DFT results

Au3Cu2 [C2/m], (001) surface, 8.9 Å film; PET-MAD-S 1.6 (machine-learned potential); surface energy per unit area 1.17 J/m² [expt.: Cu0.4Au0.6 (alloy): mean surface energy 0.91 J/m² (1123 K)]